PbFe2(P2O7)2 in P-1 / r²SCAN+U / K/G: 1.77 / compressional wave velocity: 5.71 km/s / sound velocity vT (shear mode): 3.24 km/s / vm: 3.60 km/s / θ_Debye: 464 K / minimum lattice contribution to the thermal conductivity: 1.3 W/mK
Zr5InBi3 in P63/mcm / DFT-r2SCAN (remark: metallic, and in good metals electrons carry most of the heat) / K/G: 1.85 / compressional wave velocity: 4.32 km/s / sound velocity vT (shear mode): 2.42 km/s / vm: 2.69 km/s / θ_Debye: 282 K / minimum lattice contribution to the thermal conductivity: 0.63 W/mK
YNiRuGe2 in I-4m2 / DFT-r2SCAN (remark: metallic, and in good metals electrons carry most of the heat) / K/G: 1.95 / compressional wave velocity: 5.48 km/s / sound velocity vT (shear mode): 3.03 km/s / vm: 3.37 km/s / θ_Debye: 393 K / minimum lattice contribution to the thermal conductivity: 0.98 W/mK
Y3CP in Cmcm / DFT-r2SCAN (remark: metallic, and in good metals electrons carry most of the heat) / K/G: 1.57 / compressional wave velocity: 5.88 km/s / sound velocity vT (shear mode): 3.45 km/s / vm: 3.82 km/s / θ_Debye: 412 K / minimum lattice contribution to the thermal conductivity: 0.93 W/mK
Ca2GeS3 in Immm / DFT-r2SCAN / K/G: 1.55 / compressional wave velocity: 6.16 km/s / sound velocity vT (shear mode): 3.63 km/s / vm: 4.02 km/s / θ_Debye: 426 K / minimum lattice contribution to the thermal conductivity: 0.94 W/mK
Ti3Zn7 in C2/m / DFT-r2SCAN (remark: metallic, and in good metals electrons carry most of the heat) / K/G: 2.12 / compressional wave velocity: 5.12 km/s / sound velocity vT (shear mode): 2.76 km/s / vm: 3.08 km/s / θ_Debye: 374 K / minimum lattice contribution to the thermal conductivity: 0.99 W/mK
SrSc4Ag5 in P4/mmm / DFT-r2SCAN (remark: metallic, and in good metals electrons carry most of the heat) / K/G: 2.57 / compressional wave velocity: 4.19 km/s / sound velocity vT (shear mode): 2.12 km/s / vm: 2.38 km/s / θ_Debye: 255 K / minimum lattice contribution to the thermal conductivity: 0.61 W/mK
K(H2SO4)(HSO4) in P21/c / DFT-r2SCAN / K/G: 1.79 / compressional wave velocity: 3.60 km/s / sound velocity vT (shear mode): 2.04 km/s / vm: 2.26 km/s / θ_Debye: 290 K / minimum lattice contribution to the thermal conductivity: 0.79 W/mK
TaNi4Pt in F-43m / DFT-r2SCAN (remark: metallic, and in good metals electrons carry most of the heat) / K/G: 2.07 / compressional wave velocity: 5.53 km/s / sound velocity vT (shear mode): 2.99 km/s / vm: 3.34 km/s / θ_Debye: 434 K / minimum lattice contribution to the thermal conductivity: 1.2 W/mK
BaPt4Si4 in I4/m / DFT-r2SCAN (remark: metallic, and in good metals electrons carry most of the heat) / K/G: 2.70 / compressional wave velocity: 4.40 km/s / sound velocity vT (shear mode): 2.19 km/s / vm: 2.46 km/s / θ_Debye: 277 K / minimum lattice contribution to the thermal conductivity: 0.70 W/mK
RbBa2(N3)5 in P2/c / DFT-r2SCAN / K/G: 2.41 / compressional wave velocity: 3.94 km/s / sound velocity vT (shear mode): 2.04 km/s / vm: 2.28 km/s / θ_Debye: 269 K / minimum lattice contribution to the thermal conductivity: 0.70 W/mK
Ca12Al14O33 in I-4 / DFT-r2SCAN / K/G: 1.96 / compressional wave velocity: 8.12 km/s / sound velocity vT (shear mode): 4.47 km/s / vm: 4.99 km/s / θ_Debye: 608 K / minimum lattice contribution to the thermal conductivity: 1.6 W/mK [lab value: Ca12Al14O33 (I-43d): Debye temperature = 604 K (calorimetric, electride C12A7:e-, most free O2- ions replaced by electrons, heat capacity)]
Zr2Pt in I4/mcm / DFT-r2SCAN (remark: metallic, and in good metals electrons carry most of the heat) / K/G: 5.57 / compressional wave velocity: 4.22 km/s / sound velocity vT (shear mode): 1.61 km/s / vm: 1.82 km/s / θ_Debye: 199 K / minimum lattice contribution to the thermal conductivity: 0.56 W/mK
Ag2CO3 in P21/m / DFT-r2SCAN / K/G: 3.88 / compressional wave velocity: 3.78 km/s / sound velocity vT (shear mode): 1.66 km/s / vm: 1.87 km/s / θ_Debye: 240 K / minimum lattice contribution to the thermal conductivity: 0.73 W/mK
Bi2Te2Se in P21/m / r²SCAN+rVV10 / K/G: 3.31 / compressional wave velocity: 2.56 km/s / sound velocity vT (shear mode): 1.19 km/s / vm: 1.34 km/s / θ_Debye: 124 K / minimum lattice contribution to the thermal conductivity: 0.27 W/mK
Y2InS in R-3m / r²SCAN+rVV10 (remark: metallic, and in good metals electrons carry most of the heat) / K/G: 1.89 / compressional wave velocity: 4.85 km/s / sound velocity vT (shear mode): 2.70 km/s / vm: 3.01 km/s / θ_Debye: 307 K / minimum lattice contribution to the thermal conductivity: 0.67 W/mK